First-principles data

Formula	System	Method	Remark	⁷¹Ga quadrupolar coupling constant C_Q [MHz]
amorphous Ga-Zn mixed oxide with a molar Ga-to-Zn ratio of 5:1	Ga atom (bonded to 5 O; 2.34 Å from the defect) at interstitial H (charge +1; as a hydroxyl; nearest metals Ga at 2.3 Å, Ga at 2.4 Å, Ga at 2.5 Å, Ga at 2.6 Å and Ga at 3.4 Å)	LAK on r2SCAN geometries	such values missed their lab check; a learned potential made the glass; includes a lasting rearrangement of the glass	-14.1